According to GGA-PBEsol, Ba2ZrGeO6 in Fm-3m has a volume of 13 Å³/atom. At the DFT-LDA level, ZrRu2N3 in P4/mmm (remark: doubtful: it includes the strain energy of another functional's geometry) shows an enthalpy of formation of -0.4 eV atom⁻¹. According to GGA-PBEsol, Li$_3$O$_4$Ta in C2/m, No. 12 (-3% biaxial strain parallel to (001)) has a maximum first-shell Ta–neighbour separation r$_{max}$ of 2.005 angstrom and an ε$_⊥$ (normal to the (001) plane) of 1.550 %. According to DD-r²SCANH, H$_2$Mg$_2$O$_3$ in P$\bar{3}$m1, No. 164 (-3% [11$\bar{2}$0] uniaxial strain, lateral dimensions fixed) has a calculated band-gap energy of 8.3 eV. At the GGA-PBEsol level, AlPt$_2$ in Cmc2$_1$, No. 36 (at the lattice parameters of Ni$_2$Al) shows a density of electronic states g(E) within roughly 0.2 eV on either side of the Fermi level of 0.403 states/eV per atom. At the MEAM (force field) level, Cu3Au-type NiPt$_3$ (applied [110]–[001] shear of +2.25%) shows a strain energy per atom of 1.931 meV atom⁻¹ and a tangential stress of 1.954 GPa. At the HSEsol level, AgSn$_2$ in Fm$\bar{3}$m, No. 225 (-0.8% biaxial strain parallel to (111)) shows a calculated band-gap energy of 0.0 eV. At the HSE level, Al$_2$As$_5$B$_2$Ga in R3m, No. 160 (at the lattice parameters of InAl$_2$B$_2$As$_5$) shows a calculated smallest direct gap of 0.884 eV.